Computed values

According to DFT (r2SCAN), Ba3CrS5 (space group P63/mcm, No. 193) (remark: has imaginary modes; without LO-TO splitting) has a highest zone-center phonon of 304 cm-1.

At the PBEsol+U level, BaCu3O4 (space group Cmmm, No. 65) (remark: without LO-TO splitting) shows a highest zone-center phonon of 581 cm-1.

At the DFT (r2SCAN) level, BaGa2Si2O8 (space group C2/c, No. 15) (remark: without LO-TO splitting) shows a highest zone-center phonon of 1081 cm-1.

According to r²SCAN+rVV10, CsDyS2 (space group R-3m, No. 166) (remark: without LO-TO splitting) has a highest zone-center phonon of 280 cm-1.

At the r²SCAN+U level, V3O3(PO4) (space group R3m) (remark: has imaginary modes; without LO-TO splitting) shows a highest zone-center phonon of 1091 cm-1.

According to DFT (r2SCAN), NaVO2F2 (space group P21, No. 4) (remark: without LO-TO splitting) has a highest zone-center phonon of 1074 cm-1.

According to DFT (r2SCAN), K2UO4 (space group I4/mmm, No. 139) (remark: without LO-TO splitting) has a highest zone-center phonon of 689 cm-1.

At the DFT (r2SCAN) level, YMgAlS4 (space group Imma, No. 74) (remark: without LO-TO splitting) shows a highest zone-center phonon of 392 cm-1.

According to DFT (r2SCAN), LiYSe2 (space group R-3m, No. 166) (remark: without LO-TO splitting) has a highest zone-center phonon of 268 cm-1.

At the DFT (r2SCAN) level, SrLaAlO4 (space group I4mm, No. 107) (remark: without LO-TO splitting) shows a highest zone-center phonon of 659 cm-1.

At the DFT (r2SCAN) level, MgGa2GeO6 (space group C2/c, No. 15) (remark: without LO-TO splitting) shows a highest zone-center phonon of 823 cm-1.

At the DFT (r2SCAN) level, K2PO3F (space group Pnma) (remark: without LO-TO splitting) shows a highest zone-center phonon of 1209 cm-1.

At the DFT (r2SCAN) level, perovskite Ti3AlN (remark: has imaginary modes; without LO-TO splitting) shows a highest zone-center phonon of 640 cm-1.

According to r²SCAN+rVV10, InTe (space group P-6m2) (remark: without LO-TO splitting) has a highest zone-center phonon of 206 cm-1.

According to DFT (r2SCAN), AuIrS2 (space group P63/mmc) (remark: without LO-TO splitting) has a highest zone-center phonon of 457 cm-1.

At the DFT (r2SCAN) level, BaGa2TeO6 (space group C2/c, No. 15) (remark: without LO-TO splitting) shows a highest zone-center phonon of 786 cm-1.